DFT results

[r2SCAN+rVV10] AlN(0001) slab with a mixed top termination of 75% Al–NH2 and 25% Al–NH3, F atom (bonded to Al of the surface; accepting an H bond from F, accepting 2 H bonds from N) of reacted F2 (split into HF (with H from the slab, with no bond to the surface) and F (on Al)), surface concentration Γ = 1.00 nm⁻² (remark: the slab has an unscreened polarization field; other products may be lower): length of the F-Al bond to the substrate = 1.73 Å, shortest H-bond length H···A (accepted from N) = 1.96 Å, H···acceptor distance of the hydrogen bond accepted from F = 1.54 Å, height relative to the topmost heavy atom of the surface before adsorption = -0.2 Å
[r2SCAN+rVV10] Al2O3 (amorphous, 7.2 surface F per nm²), surface F atom (bonded to Al; 0.1 Å below the adsorbate-free surface's top heavy atom) beside intact adsorbed TiCl4, surface concentration Γ = 0.90 nm⁻² (remark: one small patch, and a learned potential made the glass; the surface is metastable, as it has a lower form; partly dissociated, with a bond stretched by over 18%; a bond of the surface opens): d(F–Al) = 1.63 Å